Formula	System	Theory	Remark	d(Cl–Si) [Å]	Length of the Cl-Si bond to the substrate [Å]	z − z(top heavy atom of the adsorbate-free surface) [Å]
clean (010)-oriented NiSi surface (Pnma convention, b shorter than a and c)	Cl atom (bonded to Si, and to Si of the surface) of intact adsorbed SiMeCl3, at a coverage of 0.89/nm²	r²SCAN+rVV10	the thin slab distorts; the surface is metastable, as it has a lower form; at best metastable, as a reacted form is lower	2.23	2.35	2.1